DFT results

| Formula | Symmetry | Case | Theory | Remark | Result |
|---|---|---|---|---|---|
| monoclinic gallium(III) oxide | - | O vacancy neighboring substitutional Sn on the Ga site, Ga site: 4-fold O coordination, mean distance 1.84 Å, O site: 3-fold Ga coordination, mean distance 1.91 Å, net moment 1 μB (q = +2) and 0 μB (q = +1), metastable geometry for q = +2 | HISS + one-dimensional multiphonon theory with HSE06 coupling | one charge is never the lowest (negative U); the pair isn't bound at some charges; the host also self-traps holes; the repulsion is overstated; such values missed their lab check badly, and real capture can be far faster | direct multiphonon-emission cross section for valence-band hole capture at 300 K, q = +1 9.7e-22 cm² |
| SiHCl2 adsorbed on Si-terminated IrSi(011) (axes b < a < c) precovered with 2.5 CH2CHCH2 per nm² | - | 1.57 nm² cell | rev-vdW-DF2 | - | minimum adsorbate–surface Si–Ir distance 2.29 Å; minimum adsorbate–surface H–Ir distance 1.70 Å; longest chlorine-silicon bond length in the adsorbate 2.11 Å; d_Si–H of the adsorbed species 1.77 Å |
| amorphous indium-gallium oxide (1:5 In:Ga) | - | Ga atom (bonded to 4 O at 1.80 to 1.88 Å) (the higher in coupling of 2 such), defect-free, melt-quenched sample 3 | r2SCAN with semicore states | such values missed their lab check; a learned potential made the glass | ⁷¹Ga quadrupole coupling C_Q (eQV_zz/h) 19.5 MHz |
| amorphous indium-zinc oxide (1:1 In:Zn) | - | O atom (neighbours Zn at 2.00 Å (which has 4 O), In at 2.12 Å (6 O), In at 2.13 Å (3 O), In at 2.25 Å (6 O); 3.93 Å from the defect) at an O vacancy holding one H (charge 0; as H on metal; the missing O was bonded to 2 In and 1 Zn; nearest metals Zn at 1.9 Å, In at 2.1 Å, In at 2.9 Å, In at 3.2 Å and In at 3.4 Å) | r2SCAN | not checked against measurements; a learned potential made the glass; it may ionize in a larger cell; this form is never the stable one in HSE06 | isotropic ¹⁷O hyperfine constant a_iso -47.8 MHz; smallest-magnitude principal value of the ¹⁷O hyperfine tensor -39.3 MHz; oxygen-17 principal hyperfine parameter A of intermediate magnitude -39.6 MHz; oxygen-17 principal hyperfine parameter A of largest magnitude -64.4 MHz |
| tetragonal P42/nmc Hf0.5Zr0.5O2 (100) film sandwiched between Ru(0001) electrodes under short-circuit conditions | - | 8 cation planes thick, ordered alloy, clamped to the polar phase's lattice, pseudocubic indices, fourfold axis in the plane along the polar phase's long axis, hcp Ru strained to fit the film, abrupt single-domain model | r2SCAN+rVV10 | not checked against measurements; the electrode is strained by up to 5.9% | E − E_polar for the same capacitor stack 87 meV per formula unit; part of the energy relative to the polar capacitor that comes from the two interfaces and the field 0.23 J/m2 |
| copper | No. 225 | Co_Cu–Co_Cu defect pair, periodic simulation cell of 108 sites | RPBE on rescaled r2SCAN geometries | the same calculation in r2SCAN missed its lab check on indium's pairs in Cu and Ag | Eb of the most stable configuration found (Eb > 0 for attraction) 0.175 eV |
| (010)-cut slab of θ-Al2O3 (C2/m) with 10 cationic layers and vacuum on both sides | - | reference cell for hkl: 11.8 × 2.9 × 5.6 Å, adsorbate loading per face: 3 H2O per 64 Å² | r2SCAN+rVV10 | not checked against measurements | d_1,2 (cation layers numbered from the surface, mean of both surfaces) 1.359 Å; d_2,3 (cation layers numbered from the surface, mean of both surfaces) 1.501 Å; d_3,4 (cation layers numbered from the surface, mean of both surfaces) 1.440 Å; d_4,5 (cation layers numbered from the surface, mean of both surfaces) 1.459 Å; d_5,6 (cation layers numbered from the surface, mean of both surfaces) 1.449 Å |
| h-boron nitride | No. 194 | N antisite on the B site neighboring substitutional Al on the B site, at the measured lattice, charge +1, spin 1/2, about C1 symmetry, nucleus: Al with 4 N at 1.74 to 2.04 Å, part of the defect, 2.75 Å from the atom with the most spin | PBEsol on HSE06 geometries | the isotropic part lacks core polarization | ²⁷Al isotropic hyperfine coupling constant 13.9 MHz; b(²⁷Al) = (A∥ − A_iso)/2 1.76 MHz |
| MgZnO2 | Pmc21 | interstitial Ru, an ordered alloy, in the growth that favours it most, with chemical potentials relative to the elements of 0 eV for Ru | r2SCAN with HSE06 band edges | a lower state may be missing; not checked against measurements | energy of formation for net charge +1 with the electron chemical potential at the VBM 3.18 eV; energy of formation for net charge 0 with the electron chemical potential at the VBM 6.26 eV; energy of formation for net charge -1 with the electron chemical potential at the VBM 10.64 eV |
| NH3 adsorbed on Mo(321) with an Cl precoverage of 7.2 nm⁻² | - | in-plane cell area 1.11 nm² | rev-vdW-DF2 | - | minimum adsorbate–surface N–Mo distance 2.29 Å; d_N–H of the adsorbed species 1.03 Å |
| Ni_Mo with an adjacent S vacancy in freestanding single-layer 2H-MoS2 | - | - | dielectric-dependent range-separated hybrid r2SCAN | such values missed their lab check | (2-/-) charge transition level above the VBM 2.99 eV; (2-/-) charge transition level below the CBM -0.24 eV; ε(-1/-2) − E_vac -3.67 eV |
| HCl/Cu2O(111) (4.8 molecules nm⁻² adsorbed on the clean surface) | - | reaction HCl(g) → HCl(surface, split or whole), surface area of 1.24 nm² per cell | RPA@PBEsol//r2SCAN+rVV10 | not checked against measurements; a rebuilt layer, which a real surface needn't reach | average reaction energy from zero to this coverage -1.58 eV |
| ditantalum nitride | No. 162 | C at an interstitial site, other low-energy geometry: C_N with the ejected host N off-lattice, C–Ta coordination number 6, C offset 0.04 Å from the nearest ideal N site | r2SCAN | not checked against measurements; the lowest interstitial has a host atom off its site, which may take a high barrier to reach | energy relative to r2SCAN's most stable site (C next to 6 Ta, host N displaced off the lattice sites), without zero-point energy 0.10 eV |
| bare GaAs(110) surface | - | surface Ga atom (bonded to 3 As, and to F of the adsorbate; 0.3 Å below the adsorbate-free surface's top heavy atom; one of 4 alike) beside reacted SF6 (split into F3S (with no bond to the surface) and 3 × F (on Ga)), adsorbed at a surface density of 0.74 × 10¹⁴ per cm² | r2SCAN ΔSCF on r2SCAN+rVV10 geometries | its lab check passed, but had no case like this; other products may be lower | Ga 2p3/2 relative binding energy (substrate line set to zero) 0.38 eV; Ga 2p3/2 CLS in the initial-state approximation, relative to the substrate peak -0.08 eV; final-state term of ΔEB(Ga 2p3/2) relative to the substrate peak 0.46 eV |
| non-crystalline In–Ga–Zn oxide with [In]:[Ga]:[Zn] = 1:4:1 | - | Ga atom (neighbours O at 1.81, 1.85 and 1.87 Å; H at 1.63 Å; nearest metal Ga at 3.00 Å; 1.63 Å from the defect) at an O vacancy holding two H (charge +2; as one H on metal and a hydroxyl; the missing O was bonded to 3 Ga and 1 Zn; nearest metals Ga at 1.8 Å, Ga at 2.0 Å, Ga at 2.4 Å, Zn at 2.7 Å and Ga at 3.5 Å) | HSE06 on r2SCAN geometries | such values missed their lab check; a learned potential made the glass | ⁷¹Ga quadrupole coupling C_Q (eQV_zz/h) -19.5 MHz; electric field gradient asymmetry parameter 0.43 |
| antipolar orthorhombic (Pbca) Hf0.5Zr0.5O2 with Ba on 6.25% of the cation sites and compensating vacancies on 3.12% of the O sites | - | clamped to the polar phase's (111) plane at +2% biaxial strain, in its own lowest orientation, one quasi-random Hf15Zr15Ba2O62 cell | PBEsol | not checked against measurements; the polar phase is strongly distorted | energy relative to the polar orthorhombic Pca2_1 film -6.3 meV per formula unit |
| rutile germania | No. 136 | substitutional Cu on the Ge site, spin state with total moment 2 μB for defect charge -1 and 1 μB for defect charge -2 | HISS | such values missed their lab check | lattice relaxation energy in charge state -1, starting from the relaxed structure of charge state -2 0.94 eV; HR factor, q = -1, starting at the q = -2 geometry 13; effective phonon energy ħΩ in charge state -1, along the -1/-2 configuration coordinate 64 meV; lattice relaxation energy in charge state -2, starting from the relaxed structure of charge state -1 0.98 eV; HR factor, q = -2, starting at the q = -1 geometry 14; effective phonon energy ħΩ in charge state -2, along the -1/-2 configuration coordinate 65 meV |
| H-terminated Si(111) (one H per top-layer Si atom) | - | Cl atom (bonded to Si of the surface) of reacted SOCl2 (split into ClOS (on Si) and Cl (on Si)), adsorbed at a surface density of 0.87 × 10¹⁴ per cm² | PBEsol ΔSCF on r2SCAN+rVV10 geometries | not checked against measurements; other products may be lower | ΔBE(Cl 2p3/2) vs. Cl bonded to S in SOCl2(g) -2.42 eV |
| S on Si's site with added H near the interface of HfO2/SiO2 on Si0.75Ge0.25(001) strained to Si | - | 2.5 Å into the Si0.75Ge0.25 from interface 1, the upper (001) face of Si0.75Ge0.25 against SiO2 | r2SCAN | one site in one model; the same calculation in HSE06 missed its lab check | defect transition level (+1/0) above EV of Si0.75Ge0.25 0.41 eV |
| aqueous conversion of [TiCl3(OH)(H2O)2]⁻ (octahedral, doublet) to [TiCl3(OH)(H2O)]⁻ (trigonal bipyramidal, doublet) | - | mass-balanced with liquid-phase water | r2SCAN-D4/SMD//B3LYP-D4 with no outer waters | not checked against measurements | ΔG° at 25 °C 8.8 kJ/mol |
| WZ AlN(0001) between (0001)-oriented ruthenium plates with no voltage across them | - | 8 cation planes thick, hcp Ru strained to fit the film, abrupt single-domain model, with 1 N added for each outermost cation at its top interface, polarized away from the top interface | PBEsol on r2SCAN+rVV10 geometries | not checked against measurements; includes any change in the interface's reconstruction | ΔE(stoichiometric → N-rich interface), with N taken from N2 at 0 K, uncorrected 0.61 eV per N added |
| zinc-blende SiGe | F-43m | Pt on Si's site, an ordered alloy, charge +1, spin 1/2, about C3v symmetry, nucleus: Ge with 3 Si at 2.39 to 2.40 Å and 1 Pt at 2.42 Å, 2.42 Å from the atom with the most spin | HSE06 | sensitive to the k-mesh | integrated spin magnetization in the atom's Voronoi volume 0.214 electrons; local s-channel spin population (PAW-sphere projection) 0.014 electrons; site-projected net spin of p character (PAW sphere) 0.113 electrons; Nd↑ − Nd↓ in the atom's PAW sphere -0.001 electrons |
| gallium(III) nitride | No. 186 | tin on the gallium sublattice at a threading edge dislocation with b = 1/3⟨11-20⟩, Burgers vector 1/3⟨11-20⟩, line along [0001], glide plane (1-100), core structure: 8 ring, one defect per 10.4 Å of line | dielectric-dependent r2SCAN hybrid on r2SCAN geometries | the same calculation in r2SCAN missed its lab check in Si; the clean core has a lower form, which was corrected for | Eb to the dislocation (q = +1, Eb > 0 attractive) 1.20 eV |
| OH* → H* + O* on Hf/N-terminated HfN(100) | - | - | optB88-vdW//rev-vdW-DF2 | not checked against measurements | reaction energy relative to isolated adsorbed species, without coadsorbate interactions 0.02 eV |
| amorphous-phase As2Se3 | - | one NO molecule, at the limiting aperture of a single model cell, centered 2.6 Å from the closest atom of the undeformed glass, with a nearest contact of 2.49 Å from diffusant N to network As | r2SCAN+rVV10 | a learned potential made the glass; the search can miss sites where the gas takes an electron or reacts; the gas only turns or shifts at the saddle; the barrier is only a lower bound for its path | distance covered in the barrier-crossing hop 0.3 Å; greatest start-to-end displacement of an atom of the glass matrix in the activated hop 0.4 Å; barrier height of that single hop above the higher of its two minima, at coarser numerical settings 0.26 eV; migration energy Em for that individual jump from its deeper side, computed with coarser settings 0.37 eV |
| gaseous TeH(NEt2) | - | name: (diethylamido)hydridotellurium | ωB97M-V without VV10//ωB97X-D3(BJ) | - | dipole moment 1.04 D |
| 4H-silicon carbide | - | N at an interstitial site neighboring substitutional N on the C site, 4H polytype, charge +1, Cs symmetry, local vibrational mode: the highest of 5, mainly a stretch of C-N | r2SCAN | - | ¹⁴N → ¹⁵N isotope shift of the harmonic frequency with both defect N atoms substituted -19.8 cm-1; ¹²C→¹³C isotope shift of the harmonic frequency for one C atom 1.39 Å from the defect's N -27.0 cm-1 |
| substrate-free Hf0.5Zr0.5O2 film with a thickness of 8 cation layers, cut parallel to the (011) plane of the polar Pca21 crystal | - | polarization along c, alternating Hf and Zr planes, biaxially strained by -1.5%, passivated with 1 OH⁻ (positive face) and 1 H⁺ (negative face) per 36 Å² cell | HSE06 on r2SCAN+rVV10 geometries | not checked against measurements; the bare film is only metastable | H2O adsorption energy per pair of charges placed on the faces, relative to the clean slab (negative if exothermic) -2.885 eV |
| ordered Mg0.125Zn0.875Se | No. 216 | C at an interstitial site, ordered alloy | r2SCAN with HSE06 band edges | a lower state may be missing | zero-phonon energy for electron capture at a centre of charge +1 1.48 eV; structural relaxation energy after a defect of charge +1 captures an electron 0.41 eV; average phonon energy ⟨ħω⟩ for electron trapping at a defect of charge +1 44 meV; lower limit on the Huang–Rhys factor for electron capture by a center of charge +1 9.3; classical activation energy for non-radiative electron capture by a centre of charge +1 0.71 eV; FWHM at 300 K of the luminescence from electron capture by a centre of charge +1 0.38 eV |
| unimolecular gas-phase decomposition of Cr(C2H4)(CO)4 to Cr(C2H4)(CO)3 + CO | - | - | PBE0-D3(BJ)//ωB97X-D3(BJ) | not checked against measurements | BDE at 0 K 1.81 eV |
| dissociation of adsorbed SiH3Cl into adsorbed SiH2Cl and H on the Cl-covered, Si-terminated NiSi2(111) surface (9.5 Cl nm⁻²) | - | in-plane cell area 1.15 nm² | rev-vdW-DF2 | this method missed its lab check on clean surfaces' barriers; the surface itself rearranges; the layer rearranges into a higher form than its reference, and a lower one may exist; it binds differently on the clean surface | ETS(covered) − ETS(clean), both relative to the gas phase 1.34 eV |
| pristine Pd(111) | - | ordered monolayer of the amine C8H19N (R-NH2 → RNH2*, R = octyl), areal density 5.09 nm⁻², 1-molecule supercell | rev-vdW-DF2 | r2SCAN+rVV10's magnetism here may be an artefact | number of gauche defects in the chains 0 per cell; mean number of surface anchoring bonds 1 per molecule; bond distance between the adsorbate N and the surface Pd 2.20 Å |